DFT results

With r2SCAN+U, we obtain for FeNbO4 (space group P-421m) a frequency of the lowest-lying optical mode of 81 1/cm.